GGA-PBEsol predicts that Sr2LiO2Br (R-3m) (remark: without LO-TO splitting) has a highest zone-center phonon of 794 cm-1.
HSE gives orthorhombic SrCaPd2O6 (Amm2) (remark: doubtful: it includes the strain energy of another functional's geometry) an energy of mixing from CaPdO3 and SrPdO3 in the Cmcm structure of 6.833 meV/atom.
GGA-PBEsol gives Co2NiSn3 (C2/m) a bulk modulus of 106 GPa.
GGA-PBEsol predicts that orthorhombic TaTiSi2 (Pmn21) (same cell size and shape as ZrTiSi2) has a density of states within about 0.2 eV of the Fermi level of 0.555 states/eV per atom.
PET-OMAD-S (machine-learned potential) gives orthorhombic Ag2HgSiS2Se2 (Fmm2) a formation energy of -0.29 eV/atom.
vdW-DF3-opt2 gives rhombohedral In5Ga2As3Bi4 (R3m) (same cell size and shape as In5Ga2As3Sb4) a computed band gap of 0.00 eV.
r2SCAN+SOC predicts that SnSi4Ge2C (Pm) (+2% biaxial strain in the (001) plane) has a volume of 20.1 Å³/atom.
DFT-LDA predicts that monoclinic K4SnGeSe2Te2 (Pm) has a volume of 34.8 Å³/atom.